Simulation summary

According to r2SCAN meta-GGA, KTP-type RbTiPO₅ (remark: doubtful) has a hole eff. mass (directional harmonic avg.) of 2.193 m_e.